Computed values

Compound; Space group; Method; in-plane birefringence
Bi2HgO4; C2/m; derived from perturbation theory for the dielectric response (r2SCAN); 0.113
InOI; Pmmn; derived from perturbation theory for the dielectric response (r2SCAN); 0.358
LiBr3·2H2O; P1; derived from perturbation theory for the dielectric response (r2SCAN); 0.363
PbC4O4; C2/m; derived from perturbation theory for the dielectric response (r2SCAN); 0.664